At the GGA-PBEsol level, Mn$_2$Fe$_2$N in Pmma (+1.5% uniaxial strain along [010]) (remark: doubtful) shows a mean atomic volume of 10.1 Å3/atom.